First-principles data

Q: What does DFT (LDA) give for monoclinic SnGeO2 (space group Pc, No. 7)?
A: The calculated energy band gap is 1.65 eV.

Task: estimate the DFT-PBEsol result for the (100) surface of orthorhombic NiTiGeSi (space group Pmn21, No. 31) (film thickness 7.7 Å).
Answer: surface energy 1.39 J/m^2

Q: What does GAM give for tetragonal CoHfGe2 (space group P4/nmm, No. 129) (remark: doubtful: it includes the strain energy of another functional's geometry)?
A: The E_form is -0.38 eV/atom.

Task: estimate the DFT-PBEsol result for a neutral I vacancy in Cs3Au2I (space group P4/mmm) (24-atom cell, from the pure elements).
Answer: formation energy E_f 3.08 eV

Q: What does DFT (LDA) give for hexagonal Mn6BGe2 (space group P-62m, No. 189)?
A: The density of states N(E) averaged over approximately EF ± 0.4 eV is 1.152 states/eV per atom, the spin polarization ratio near the Fermi energy is 4.13 % and the largest on-site spin moment is 2.602 μB.

Task: estimate the DFT-r2SCAN result for As substituting for Ge in Sr2Au4Al3Ge (space group P-4m2) (1 in 4).
Answer: ΔE_sub -0.07 eV

Q: What does DFT-HSE06 give for monoclinic Ta2TiMgO8 (space group C2, No. 5)?
A: The calculated width of the largest electronic gap close to EF is 4.545 eV and the calculated ε(lowest unoccupied) − ε(highest occupied) is 4.545 eV.

Q: What does DFT-r2SCAN give for Ru_{Ir} (site 1 of 3) in tetragonal Ga3InIr4La2 (space group P-4m2, No. 115) (doped with 25% ruthenium)?
A: The density of states N(E) averaged over approximately EF ± 0.4 eV is 0.486 states/eV per atom.

Task: estimate the DFT-PBEsol result for a two-dimensional crystal of nickel diselenide.
Answer: CBM depth below vacuum 4.82 eV

Task: estimate the BEEF-vdW result for a (001) thin film of IrLaGe2 (film thickness ~9 Å).
Answer: work function 4.18 eV

Q: What does r²SCAN+rVV10 give for Cd_{Fe} in cubic Fe4ZnMnO8 (space group F-43m, No. 216) (substitution level 1/8) (remark: doubtful: the average over energy may be far from the value at the Fermi level itself, and can even change the other way)?
A: The density of states N(E) averaged over approximately EF ± 0.4 eV is 0.214 states/eV per atom and the spin polarization ratio near the Fermi energy is 52.02 %.

Q: What does DFT-HSE06 give for the (101) surface of Fe2PtPdNi2 (space group P4/mmm) (10.2 Å film)?
A: The work function is 4.45 eV.

Task: estimate the vdW-DF-cx result for tetragonal Cd4Mg2YLa (space group P4/mmm, No. 123).
Answer: calculated energy band gap 0.00 eV

Q: What does DFT-r2SCAN give for the (010) surface of orthorhombic ZnMgTe2 (space group Pna21, No. 33) (film thickness 4.4 Å)?
A: The surface energy is 0.27 J/m^2.

Task: estimate the DFT-r2SCAN result for the (010) surface of Cu7Zn2Ga2 (space group Imm2) (10.8 Å film).
Answer: work function 4.41 eV

Q: What does DFT-HSE06 give for Cu_{i} (q = 0) in orthorhombic Ga3In5P6Sb2 (space group Fmm2, No. 42) (32-atom supercell, referenced to the pure elements) (remark: doubtful: it includes the strain energy of another functional's geometry)?
A: The formation energy E_f is 1.88 eV.

Q: What does DFT-PBEsol give for the (10-11) surface of D019 SnTi3 (space group P63/mmc, No. 194) (film thickness 3.4 Å)?
A: The density of states N(E) averaged over approximately EF ± 0.2 eV is 1.576 states/eV per atom.

Task: estimate the MACE-MPA-0+D3(BJ) (machine-learned potential) result for a neutral Al vacancy in Ga2Al2PAs3 (space group Fmm2) (40-atom cell, from the pure elements).
Answer: formation energy E_f 3.25 eV

Q: What does PET-MAD-S 1.6+D3(BJ) (machine-learned potential) give for tetragonal Zn2CdSSe2 (space group I-4m2, No. 119)?
A: The E_form is -0.86 eV/atom.

Q: What does DFT (LDA) give for the (101) surface of RhPdBi4 (space group P4/mmm) (7.7 Å film) (remark: doubtful: it includes the strain energy of another functional's geometry)?
A: The surface energy is 0.77 J/m^2.

Task: estimate the DFT-HSE06 result for Na substituting for Ca in Ca2Al2O5 (space group Ima2) (1 in 8) (remark: doubtful).
Answer: net magnetic moment of the simulation cell (spin only) 0.500 μB and largest on-site spin moment 0.070 μB

Task: estimate the DSH result for Al4ZrTiO10 (space group Amm2).
Answer: calculated width of the largest electronic gap close to EF 6.876 eV and calculated ε(lowest unoccupied) − ε(highest occupied) 6.876 eV

Task: estimate the r²SCAN+rVV10 result for a sheet of Sc2Se3.
Answer: CBM depth below vacuum 4.89 eV

Q: What does r²SCAN+rVV10 give for the (110) surface of TaCoCuAl (space group F-43m) (6.3 Å film)?
A: The surface energy is 2.52 J/m^2.